[LAK ΔSCF on r2SCAN geometries] am-InGaZnO4, metal atom (of those within 4 Å) whose 1s level changes most at an O vacancy (charge +2) (remark: not checked against measurements; a learned potential made the glass; some sites include a lasting rearrangement of the glass): 1σ spread of the In 3d core-level binding-energy shift over 24 sites where that atom is In = 0.25 eV, 1σ spread of the Zn 2p core-level binding-energy shift over 36 sites where that atom is Zn = 0.45 eV
[r2SCAN ΔSCF] amorphous In-Zn oxide (In:Zn = 1:1), nearest metal to an H on metal at an O vacancy holding one H (charge +1) (remark: not checked against measurements; a learned potential made the glass; some sites include a lasting rearrangement of the glass): 1σ spread of the In 3d core-level binding-energy shift over 7 sites where that atom is In = 0.28 eV